Simulation summary

SCAN gives GeSi2O6 (C222) (remark: doubtful: it includes the strain energy of another functional's geometry) an enthalpy of formation of -2.62 eV per atom.
optB86b-vdW predicts that ordered Ir₂Ge₀.₅Si₀.₅ (R-3m) has an enthalpy of formation of -0.19 eV per atom.
DFT (PBE) predicts that Cr₅B₂P (I4/mcm) has an enthalpy of formation of -0.48 eV per atom.
optB88-vdW gives GeSi4C5 (P3m1) (remark: doubtful: it includes the strain energy of another functional's geometry) an enthalpy of formation of -0.15 eV per atom.
PET-OMat-S (machine-learned potential) gives ordered SnSe₀.₂₅Te₁.₇₅ (P3m1) (remark: doubtful: it includes the strain energy of another functional's geometry) an enthalpy of formation of -0.05 eV per atom.
PW91 gives K₂TaNbO₆ (Fm-3m) (remark: doubtful: it includes the strain energy of another functional's geometry) an enthalpy of formation of -2.69 eV per atom.
rev-vdW-DF2 predicts that Ge7SiC8 (P3m1) has an enthalpy of formation of 0.66 eV per atom.
DFT (PBE) predicts that RuCoVSi₆ (P3m1) has an enthalpy of formation of -0.27 eV per atom.